Computed values

La₂Ni₃PdAu₃ (Cm, No. 8) by MACE-MPA-0 (machine-learned potential) (remark: doubtful: the cell and its end members may not have kept one structure) → mixing energy relative to La₂Ni₃Pd₄ and La₂Ni₃Au₄ in the Fmmm structure -4.231 meV/atom
CmO2 (Fm-3m) by LDA+U (remark: doubtful) → average DOS within approximately ±0.2 eV of the Fermi level 0.599 states/eV per atom, average v_F 2.243 10⁵ m/s, spin polarization near E_F 100 %
ordered Sn₀.₁₂₅Ge₀.₇₅Si₀.₁₂₅ (R3m, No. 160), Al atom occupying a Ge lattice site (site 1 of 6), substitution level 1/24 by r²SCAN → average DOS within approximately ±0.4 eV of the Fermi level 0.118 states/eV per atom
HgBiAs (P3m1, No. 156), (112̄0) face, 6.1-Å-thick slab by HISS+SOC → calculated direct gap E_g,dir 1.035 eV